Calculated properties

| Crystal | Symmetry | Case | Theory | Remark | Directional harmonic mean hole mass ⟨1/m_h*⟩⁻¹ [mₑ] |
|---|---|---|---|---|---|
| Ta2LuLaO8 | No. 5 | (100) plane strained biaxially by -3.6% | r²SCAN+rVV10 | doubtful | 2.004 |
| Ga2InAlO6 | No. 146 | - | r²SCAN | doubtful | 1.540 |
| scandium orthoaluminate (ScAlO3) | No. 155 | (11-20) plane strained biaxially by -1.5% | PBEsol | doubtful | 1.205 |
| yttrium(III) oxide (Y2O3) | No. 114 | (110) plane strained biaxially by +1.6% | PBEsol | doubtful | 2.866 |
| Ba3ZrTi2O9 | Pmm2 | at 3 GPa | r²SCAN+rVV10 | doubtful | 1.317 |
| ordered SnS1.8Se0.2 | - | free-standing 2D crystal, under an in-plane biaxial strain of +2% | PBE | - | 0.472 |
| ZrGeSiO6 | No. 3 | P = 5 GPa | r²SCAN | doubtful | 2.668 |
| GaScMg3O6 | No. 160 | [1-100], [0001] shear strain component = +2.25% | PBE | - | 1.247 |
| Al2SeS | P-6m2 | - | PBEsol+D3 | - | 0.495 |
| anti-Ruddlesden–Popper Ca4As2O | - | +2% strain along the [001] axis, no transverse cell relaxation | PBE+D3 | - | 0.309 |
| TiZrBa2O6 | No. 123 | +3% strain along the [110] axis, no transverse cell relaxation | r²SCAN | doubtful | 1.355 |
| GeBiSb3Te7 | No. 156 | - | r²SCAN+rVV10 | - | 0.089 |
| MgZnO2 | R3m | -2.25% biaxial strain in the (10-10) plane | AM05 | doubtful | 0.723 |
| rutile stannic oxide | No. 136 | P = 12 GPa | GLLB-SC | - | 1.279 |
| GaYSc3N5 | No. 160 | - | PBE | - | 0.571 |
| ZrHfSi2O8 | No. 71 | - | PBEsol+U | - | 1.664 |